DFT results

compound; symmetry; case; method; remark; result
Na2Li2TeSe; R3m, rhombohedral; -; PBE; -; lowest zone-center optical phonon frequency (negative if imaginary) 55.89 cm^-1
InAlPAs; P3m1; -; PET-OMAD-S (machine-learned potential); -; lowest zone-center optical phonon frequency (negative if imaginary) 62.11 cm^-1
AuZn3; Pm-3m, cubic; -; MACE-MPA-0 (machine-learned potential); -; lowest zone-center optical phonon frequency (negative if imaginary) 56.00 cm^-1
Hf2Y; R-3m, rhombohedral; -; PET-MAD-S 1.6 (machine-learned potential); -; lowest zone-center optical phonon frequency (negative if imaginary) 72.65 cm^-1
Pb2HfTiO6; I4/m, tetragonal; -; MACE-MPA-0 (machine-learned potential); -; lowest zone-center optical phonon frequency (negative if imaginary) -74.69 cm^-1
ordered ZnSe0.5Te0.5; P3m1, trigonal; biaxially strained by -0.5% in the (11-20) plane; PBEsol; -; lowest zone-center optical phonon frequency (negative if imaginary) 42.91 cm^-1
HfO2; Pca21; +2.4% uniaxial strain along [100], other dimensions held; PET-OMat-S (machine-learned potential); -; lowest zone-center optical phonon frequency (negative if imaginary) 107.1 cm^-1
CaIn2Si2; P4mm, tetragonal; -; PBEsol; -; lowest zone-center optical phonon frequency (negative if imaginary) 43.69 cm^-1
MgCuO2; R-3m, rhombohedral; -; PET-OMat-S (machine-learned potential); -; lowest zone-center optical phonon frequency (negative if imaginary) -128.5 cm^-1
cubic scandium(III) nitride; -; +3% (001) biaxial strain, out-of-plane dimension fixed; PET-OMat-S (machine-learned potential); -; lowest zone-center optical phonon frequency (negative if imaginary) 173.4 cm^-1
ordered Ge0.125Si0.875; P-43m, cubic; -3.6% (001) biaxial strain, out-of-plane dimension fixed; GFN1-xTB (tight binding); -; lowest zone-center optical phonon frequency (negative if imaginary) 66.15 cm^-1
anti-Ruddlesden–Popper Ca4As2O; I4/mmm; -1% uniaxial strain along [001]; PBEsol; -; lowest zone-center optical phonon frequency (negative if imaginary) 104.4 cm^-1
BiGa2N3; P3m1, trigonal; -; PET-OMat-S (machine-learned potential); -; lowest zone-center optical phonon frequency (negative if imaginary) -25.05 cm^-1
ZrSiC2; P63mc; -; MACE-MPA-0 (machine-learned potential); -; lowest zone-center optical phonon frequency (negative if imaginary) 59.02 cm^-1
BaPbTi2O6; P4/mmm; at 10 GPa; PBEsol; doubtful; lowest zone-center optical phonon frequency (negative if imaginary) -50.22 cm^-1
CuAgI2; P-4m2, tetragonal; -; PBEsol; -; lowest zone-center optical phonon frequency (negative if imaginary) 38.28 cm^-1
TiMoAgCu2; I4mm; -; MACE-MPA-0 (machine-learned potential); -; lowest zone-center optical phonon frequency (negative if imaginary) 79.31 cm^-1
Sc2CuO3S; P-6m2, hexagonal; -; PET-OMat-S (machine-learned potential); -; lowest zone-center optical phonon frequency (negative if imaginary) -32.66 cm^-1
HgZnSeTe; R3m; -; MACE-MPA-0 (machine-learned potential); -; lowest zone-center optical phonon frequency (negative if imaginary) -43.93 cm^-1
SnSi3; R-3m; -; r2SCAN; -; lowest zone-center optical phonon frequency (negative if imaginary) 13.82 cm^-1
Cs2IBr; Fm-3m; +1.6% biaxial strain in the (001) plane; LAK; -; lowest zone-center optical phonon frequency (negative if imaginary) 54.09 cm^-1
LiCaCu4; Cmmm; -; MACE-MPA-0 (machine-learned potential); -; lowest zone-center optical phonon frequency (negative if imaginary) 87.43 cm^-1
ordered Mg0.75Zn0.25O; P-43m, cubic; biaxially strained by -1.5% in the (001) plane; PBE; -; "lowest zone-center optical phonon frequency (negative if imaginary) 175.1 cm^-1; average electronic part of the relative permittivity 3.348; orientationally averaged refractive index in the long-wavelength limit 1.830; double refraction (ne − no) -0.003"
ScLuO3; P-3m1, trigonal; -; MACE-MPA-0 (machine-learned potential); -; lowest zone-center optical phonon frequency (negative if imaginary) 68.91 cm^-1